Benchmark for PrCo3Ga2 (P6/mmm)

Lattice constant c. Measurements give 4.114 Å (HoNi2.6Ga2.4 type). Calculations give 3.841 Å with DFT (PBE).

Lattice constant a. Experiment gives 8.885 Å (HoNi2.6Ga2.4 type). Calculations give 9.158 Å with DFT (PBE).